Calculated properties

Within r2SCAN on r2SCAN+rVV10 geometries, intact adsorbed EtSH on dried non-crystalline SiO$_{2}$ with strained, surface-exposed Si and free OH at an areal density of 1.4 nm⁻² (adsorbed at an areal density of 0.69/nm²) (remark: one small patch, and a learned potential made the glass; the surface is metastable, as it has a lower form; at best metastable, as a reacted form is lower) is found to have an adsorbate-induced VL shift vs. the surface before adsorption of -0.79 eV.